Computed values

- tetragonal AlScLu2O6 [I4/m, no. 87], P = 8 GPa: r2SCAN meta-GGA lattice constant a 5.284 angstrom, lattice constant c 7.553 angstrom, density 8.154 g/cm3, average nearest-neighbor distance ⟨d_NN⟩ 1.945 angstrom, shortest O nearest-neighbour distance 1.802 angstrom, first-shell O bond distance (max.) 2.290 angstrom
- rhombohedral TaLi2SbO6 [R3, no. 146], P = 3 GPa: HSE06@PBE theoretical electronic band gap 4.86 eV
- hexagonal MoTiS4 [P-6m2, no. 187]: GFN1-xTB (tight binding) (remark: doubtful: it relaxed to a cell whose proportions differ from the given one's by over 8%) bulk modulus B_0 54 GPa
- rhombohedral In5N4As [R3m, no. 160]: PET-MAD-S 1.6 (machine-learned potential) average volume per atom 17.6 Å³/atom